{"formula": "β-Si3N4", "case": "nearest-neighbor Si_{N}–Hf_{Si} pair, charge 0, spin 1/2, on the N site with 3 Si at a mean 1.74 Å, about C1 symmetry, nucleus: Si with 3 N at 1.71 to 1.88 Å and 1 Si at 2.34 Å, 2.34 Å from the atom with the most spin", "xc": "DD-PBE0 on HSE06 geometries", "net spin on the atom (in its Voronoi cell) [electrons]": 0.086}
{"formula": "monoclinic HfO2", "sg": "P21/c", "case": "Ca on Hf's site next to W on Hf's site, charge -2, spin 1, about C1 symmetry, nucleus: Hf with 7 O at 1.97 to 2.30 Å, 3.39 Å from the atom with the most spin", "xc": "r²SCAN on HSE06 geometries", "net spin on the atom (in its Voronoi cell) [electrons]": 0.018}
{"formula": "HfZrO4", "sg": "Pc", "case": "W on Hf's site, polar orthorhombic phase, Hf and Zr in alternate (001) planes, charge -1, spin 3/2, about C1 symmetry, nucleus: O with 2 Zr at 2.01 to 2.14 Å and 1 W at 2.06 Å, 2.06 Å from the atom with the most spin", "xc": "r²SCAN on HSE06 geometries", "net spin on the atom (in its Voronoi cell) [electrons]": 0.109}
{"formula": "alpha-quartz GeO2", "sg": "P3121", "case": "N on O's site next to Y on Ge's site, charge +1, spin 1/2, about C1 symmetry, nucleus: Y with 5 O at 2.05 to 2.81 Å and 1 N at 2.37 Å, part of the defect, 2.37 Å from the atom with the most spin", "xc": "DD-PBE0 on HSE06 geometries", "remark": "a lower, rearranged state exists", "net spin on the atom (in its Voronoi cell) [electrons]": 0.004}
{"formula": "Si", "case": "nearest-neighbor Sn_{Si}–Pt_{Si} pair, charge -1, spin 1/2, about C1 symmetry, nucleus: Si with 4 Si at 2.36 Å, 5.9 Å from the atom with the most spin, mean of 2 alike", "xc": "r²SCAN on HSE06 geometries", "remark": "sensitive to the k-mesh", "net spin on the atom (in its Voronoi cell) [electrons]": 0.033}
{"formula": "3C-SiC", "sg": "F-43m, cubic", "case": "Ga_{Si} center, 3C polytype, charge 0, spin 1/2, about C3v symmetry, nucleus: C with 3 Si at 1.85 to 1.87 Å and 1 Ga at 1.98 Å, 3.29 Å from the atom with the most spin, mean of 3 alike", "xc": "r²SCAN on HSE06 geometries", "net spin on the atom (in its Voronoi cell) [electrons]": 0.044}
{"formula": "beta-Ga2O3", "sg": "C2/m", "case": "Hf on Ga's site next to Zn on Ga's site, charge +1, spin 1/2, on the Ga site with 4 O at a mean 1.84 Å and the Ga site with 6 O at a mean 2.00 Å, about C1 symmetry, nucleus: Ga with 4 O at 1.82 to 1.87 Å, 3.19 Å from the atom with the most spin", "xc": "PBEsol on HSE06 geometries", "net spin on the atom (in its Voronoi cell) [electrons]": -0.002}
{"formula": "hafnon (HfSiO4)", "case": "nearest-neighbor V_{O}–La_{Hf} pair, charge 0, spin 1/2, about Cs symmetry, nucleus: Hf with 8 O at 2.09 to 2.27 Å, 3.62 Å from the atom with the most spin", "xc": "DFT-HSE06", "remark": "this charge is never the stable one", "net spin on the atom (in its Voronoi cell) [electrons]": 0.009, "net s spin on the atom (in its PAW sphere) [electrons]": 0.001, "net p spin on the atom (in its PAW sphere) [electrons]": 0.001, "net d spin on the atom (in its PAW sphere) [electrons]": 0.007}
{"formula": "InP", "case": "Ga_{P} center, charge +3, spin 1/2, about Cs symmetry, nucleus: P with 4 In at 2.51 to 2.58 Å, 4.52 Å from the atom with the most spin, mean of 2 alike", "xc": "DD-PBE0 on HSE06 geometries", "remark": "this charge is never the stable one", "net spin on the atom (in its Voronoi cell) [electrons]": 0.045}
{"formula": "diamond (C)", "case": "nearest-neighbor S_{C}–Mg_{C} pair, charge -1, spin 1/2, about Cs symmetry, nucleus: C with 4 C at 1.54 to 1.55 Å, 3.07 Å from the atom with the most spin", "xc": "r²SCAN on HSE06 geometries", "remark": "this charge is never the stable one; probably depends on the cell's size", "net spin on the atom (in its Voronoi cell) [electrons]": 0.010}
{"formula": "sapphire (Al2O3)", "case": "nearest-neighbor Zn_{Al}–Si_{Al} pair, charge +1, spin 1/2, about C1 symmetry, nucleus: Si with 6 O at 1.73 to 1.88 Å, part of the defect, 3.23 Å from the atom with the most spin", "xc": "DFT-HSE06", "net spin on the atom (in its Voronoi cell) [electrons]": 0.000}
{"formula": "AlN", "case": "nearest-neighbor Ti_{Al}–Be_{Al} pair, charge +1, spin 1/2, about Cs symmetry, nucleus: Ti with 4 N at 1.91 Å, part of the defect, 5.0 Å from the atom with the most spin", "xc": "DD-PBE0 on HSE06 geometries", "net spin on the atom (in its Voronoi cell) [electrons]": 0.004}
{"formula": "zinc-blende Si0.5Ge0.5", "sg": "F-43m, cubic", "case": "Mn_{Si} center, an ordered alloy, charge +1, spin 1, about Td symmetry, nucleus: Si with 4 Ge at 2.39 to 2.41 Å, 3.94 Å from the atom with the most spin, mean of 12 alike", "xc": "r²SCAN on HSE06 geometries", "remark": "may be spin-contaminated", "net spin on the atom (in its Voronoi cell) [electrons]": -0.015}
{"formula": "zinc-blende GaP", "sg": "F-43m", "case": "N on P's site next to S on P's site, charge 0, spin 1/2, about Cs symmetry, nucleus: Ga with 1 N at 2.03 Å and 3 P at 2.39 to 2.42 Å, 3.28 Å from the atom with the most spin, mean of 2 alike", "xc": "DD-PBE0 on HSE06 geometries", "remark": "this charge is never the stable one", "net spin on the atom (in its Voronoi cell) [electrons]": 0.036}
{"formula": "A-type La2O3", "case": "nearest-neighbor Y_{La}–Al_{La} pair, charge +1, spin 1/2, about C1 symmetry, nucleus: Y with 7 O at 2.25 to 2.61 Å, part of the defect, 2.47 Å from the atom with the most spin", "xc": "DFT-HSE06", "remark": "a lower, rearranged state exists", "net spin on the atom (in its Voronoi cell) [electrons]": -0.009, "net s spin on the atom (in its PAW sphere) [electrons]": -0.002, "net p spin on the atom (in its PAW sphere) [electrons]": -0.005, "net d spin on the atom (in its PAW sphere) [electrons]": -0.009}
{"formula": "monoclinic ZrO2", "sg": "P21/c", "case": "N on O's site next to Ti on Zr's site, charge 0, spin 1/2, on the O site with 3 Zr at a mean 2.09 Å, about C1 symmetry, nucleus: Zr with 6 O at 2.05 to 2.25 Å and 1 N at 2.18 Å, 2.18 Å from the atom with the most spin", "xc": "DD-PBE0 on HSE06 geometries", "remark": "this charge is never the stable one", "net spin on the atom (in its Voronoi cell) [electrons]": 0.004}
{"formula": "diamond-cubic Ge", "sg": "Fd-3m", "case": "Hg on Ge's site, at the measured lattice, charge 0, spin 1, about C3v symmetry, nucleus: Ge with 4 Ge at 2.42 to 2.45 Å, 4.1 Å from the atom with the most spin, mean of 3 alike", "xc": "PBEsol on HSE06 geometries", "remark": "the ground state is unsure; probably depends on the cell's size; sensitive to the k-mesh", "net spin on the atom (in its Voronoi cell) [electrons]": 0.011}
{"formula": "MgO", "sg": "Fm-3m", "case": "F on O's site next to Ti on Mg's site, charge 0, spin 3/2, about Cs symmetry, nucleus: Ti with 5 O at 2.22 to 2.23 Å and 1 F at 2.28 Å, part of the defect and with the most spin", "xc": "r²SCAN on HSE06 geometries", "net spin on the atom (in its Voronoi cell) [electrons]": 2.139}
{"formula": "sinoite (Si2N2O)", "case": "Cr_{Si} center, charge 0, spin 1, about C1 symmetry, nucleus: Si with 1 O at 1.62 Å and 3 N at 1.71 to 1.73 Å, 3.14 Å from the atom with the most spin", "xc": "PBEsol on HSE06 geometries", "net spin on the atom (in its Voronoi cell) [electrons]": 0.011}
{"formula": "cassiterite (SnO2)", "case": "Ag_{Sn} center, charge -1, spin 1, about D2h symmetry, nucleus: Sn with 6 O at 2.06 to 2.07 Å, 5.86 Å from the atom with the most spin, mean of 12 alike", "xc": "r²SCAN on HSE06 geometries", "net spin on the atom (in its Voronoi cell) [electrons]": 0.000}
{"formula": "rutile (TiO2)", "case": "Tc_{Ti} center, charge -1, spin 1, about D2h symmetry, nucleus: O with 3 Ti at 1.93 to 1.99 Å, 5.39 Å from the atom with the most spin, mean of 4 alike", "xc": "r²SCAN on HSE06 geometries", "net spin on the atom (in its Voronoi cell) [electrons]": 0.002}